Formula  Symmetry  Case  Theory  Result
Zr  P63/mmc  Ti migration by the vacancy mechanism, on Zr's site, paired with a vacancy of Zr  PBEsol on r2SCAN geometries  m_Ti at the TS 0.0 Bohr magnetons
scandium trialuminide (Al₃Sc)  #221  titanium on the aluminum sublattice at an SISF on (111), R = 1/3[1̄1̄2]  r²SCAN  local magnetic moment on Ti in the site adjacent to the fault plane 1.24 Bohr magnetons; magnetic moment of the titanium atom at a site remote from the fault plane 1.27 Bohr magnetons